First-principles data

Task: estimate the DFT-r2SCAN result for Pd$_2$ThLu [Pmma].
Answer: magnetic moment per atom 0.00 μ_B/atom

Q: What does DFT-r2SCAN give for Co$_2$Cu$_3$Rb$_3$S$_6$ [C2]?
A: The magnetic moment per atom is 0.00 μ_B/atom.

Task: estimate the DFT-PBE result for MnVO3 [R3c].
Answer: magnetic moment per atom 0.00 μ_B/atom

Q: What does DFT-r2SCAN give for PtPb$_2$O$_6$ [Pnnm]?
A: The magnetic moment per atom is 0.00 μ_B/atom.

Q: What does DFT-r2SCAN give for ZnCu$_2$Th$_2$Ge [P$\bar{6}$m2]?
A: The magnetic moment per atom is 0.00 μ_B/atom.

Q: What does DFT-PBE give for InYBa$_2$S$_5$ [Cmc2$_1$]?
A: The magnetic moment per atom is 0.00 μ_B/atom.

Q: What does DFT-PBE give for EuGe [P2$_1$/c]?
A: The magnetic moment per atom is 3.50 μ_B/atom.

Task: estimate the r²SCAN+U result for manganese(III) fluoride [Fm$\bar{3}$m].
Answer: magnetic moment per atom 1.00 μ_B/atom